SevenNet-l3i5 (machine-learned potential) predicts that the neutral Ti vacancy (VTi) (site 3 of 3) in H2Ti6O13 (C2/m) (pure-element reservoirs, 42-atom supercell) has an E_f of 11.96 eV.
r2SCAN predicts that the neutral O vacancy (VO) in alpha-cristobalite germanium dioxide (P41212) (24-atom host supercell, Ge-rich regime) has an E_f of 0.63 eV.
r2SCAN gives a neutral In antisite on the Mg site (InMg) in SrMg4In8 (C2/m) (pure-element reservoirs, 26-atom supercell) an E_f of 0.45 eV.
r2SCAN+rVV10 gives the neutral Ge vacancy (VGe) (6-fold site) in Ni6HfGe4 (P-6m2) (pure-element reservoirs, 33-atom supercell) an E_f of 2.18 eV.
PET-OMat-S (machine-learned potential) predicts that a neutral Sb antisite on the As site (SbAs) (5-fold site) in ordered LaIr2Sb0.5As1.5 (P-4m2) (pure-element reservoirs, 30-atom supercell) has an E_f of 0.33 eV.
r2SCAN predicts that a neutral Ti vacancy in TiVSi4 (C2/m) (36-atom cell, from the pure elements) has an E_f of 2.17 eV.
HSE06 gives the neutral O interstitial (O_{i}) in In3N2P (Cc) (pure-element reservoirs, 36-atom supercell) (remark: doubtful: it includes the strain energy of another functional's geometry) an E_f of -0.87 eV.
BEEF-vdW gives the neutral Al vacancy (VAl) (site 2 of 3) in RuCu4Al10 (I4/mmm) (pure-element reservoirs, 30-atom supercell) (remark: doubtful: it includes the strain energy of another functional's geometry) an E_f of 1.72 eV.
PBEsol predicts that the neutral Cr vacancy (VCr) in Ti2CrCN2 (I4mm) (pure-element reservoirs, 30-atom supercell) (remark: not the ground state) has an E_f of 1.57 eV.
r2SCAN predicts that a neutral Al antisite on the Ga site (AlGa) (site 1 of 2) in Ga2AlP3 (Cc) (pure-element reservoirs, 48-atom supercell) has an E_f of -0.44 eV.
PBEsol gives the neutral Al vacancy (VAl) in SrAl2As2 (R-3m) (pure-element reservoirs, 35-atom supercell) an E_f of 2.20 eV.
OFR2 predicts that the neutral Nb vacancy (VNb) in ZrNbTe4 (C2/m) (pure-element reservoirs, 36-atom supercell) (remark: doubtful: it includes the strain energy of another functional's geometry) has an E_f of 2.65 eV.
PBEsol gives a neutral Cd antisite on the Ge site (CdGe) in Ag2CdGeTe4 (I-4) (pure-element reservoirs, 32-atom supercell) an E_f of 0.09 eV.
PET-OMat-S+D3(BJ) (machine-learned potential) predicts that a neutral Li interstitial in TeSe2 (C2) (24-atom cell, Te-rich) has an E_f of -1.00 eV.
rVV10 predicts that a neutral Nb interstitial (Nb_{i}) in NiNb2S6 (C2/m) (pure-element reservoirs, 27-atom supercell) has an E_f of -0.81 eV.
PBEsol gives a neutral La interstitial (La_{i}) in La2Pd6Sn (P-3) (pure-element reservoirs, 27-atom supercell) an E_f of 2.55 eV.
PBEsol predicts that a neutral Al-on-La antisite in MgLaCoAl2 (P4/mmm) (30-atom cell, from the pure elements) has an E_f of 2.48 eV.
PBEsol predicts that a neutral O vacancy in Sc2BiO (P4/nmm) (32-atom cell, from the pure elements) has an E_f of 5.77 eV.
r2SCAN gives a neutral O vacancy (next to 1 Fe and 2 Ir) in FeIrO4 (I41md) (24-atom cell, from the pure elements) an E_f of 3.13 eV.
PBEsol gives the neutral B vacancy (VB) (site 1 of 2) in Ba2YbB2O6Cl (P21/m) (pure-element reservoirs, 48-atom supercell) an E_f of 8.92 eV.
PET-MAD-S 1.6 (machine-learned potential) predicts that the neutral Ir vacancy (VIr) in SrIrIn2Ga2 (Pmma) (pure-element reservoirs, 24-atom supercell) has an E_f of 2.11 eV.
OFR2 gives the neutral Lu vacancy (VLu) (5-fold site) in Lu4B3C4 (P2/m) (pure-element reservoirs, 44-atom supercell) (remark: doubtful: it includes the strain energy of another functional's geometry) an E_f of 5.57 eV.
r2SCAN predicts that a neutral F interstitial (F_{i}) in ZrP2O6F2 (P-3) (pure-element reservoirs, 33-atom supercell) (remark: doubtful: it includes the strain energy of another functional's geometry) has an E_f of 0.28 eV.
vdW-DF-cx predicts that a neutral Zn-on-Co antisite in Sc4CoZnGa2 (R-3m) (32-atom cell, from the pure elements) (remark: doubtful: it includes the strain energy of another functional's geometry) has an E_f of -0.55 eV.
MS1 gives a neutral Fe antisite on the Co site (FeCo) in Ti2FeCoSb2 (I-42d) (pure-element reservoirs, 24-atom supercell) (remark: doubtful: it includes the strain energy of another functional's geometry) an E_f of 0.76 eV.
r2SCAN gives the neutral H interstitial (H_{i}) in HfTi2N3 (P-1) (pure-element reservoirs, 24-atom supercell) an E_f of 2.04 eV.
HSE06 predicts that the neutral Ag vacancy (VAg) (site 3 of 3) in ordered BaAg2Sb0.5As1.5 (P-4m2) (pure-element reservoirs, 30-atom supercell) (remark: doubtful: it includes the strain energy of another functional's geometry) has an E_f of 0.50 eV.
r2SCAN gives the neutral Zn vacancy (VZn) in Hf5Zn (P4/mmm) (24-atom host supercell, Zn-rich regime) an E_f of 1.74 eV.
PBEsol predicts that the neutral Te vacancy (VTe) (site 2 of 4) in ordered Cd0.8Zn0.2Se0.2Te0.8 (Cm) (pure-element reservoirs, 30-atom supercell) has an E_f of 2.49 eV.
HSE06 predicts that a neutral Zn antisite on the Be site (ZnBe) (site 1 of 2) in Be2ZnTe3 (Cc) (pure-element reservoirs, 36-atom supercell) (remark: doubtful: it includes the strain energy of another functional's geometry) has an E_f of -0.13 eV.
LDA gives a neutral In antisite on the Sb site (InSb) in ordered InAs0.5Sb0.5 (Pmc21) (pure-element reservoirs, 32-atom supercell) (remark: doubtful: it includes the strain energy of another functional's geometry) an E_f of 1.42 eV.
TPSS predicts that a neutral Ag antisite on the Au site (AgAu) in Au2Ag7InSn2 (Amm2) (pure-element reservoirs, 36-atom supercell) (remark: doubtful: it includes the strain energy of another functional's geometry) has an E_f of 0.13 eV.